Calculations on Sc8Al7Au [I4/mmm, no. 139] (small pair separation) with DFT (r2SCAN) yield a shortest distance between the two Au atoms of 3.960 Å.